rock-salt terbium antimonide was studied in HSE06, where its intrinsic σ/τ at 300 K equals 120 ×10¹⁸ per Ω m s, its intrinsic σ/τ at 600 K equals 120 ×10¹⁸ per Ω m s and its intrinsic σ/τ at 900 K equals 120 ×10¹⁸ per Ω m s.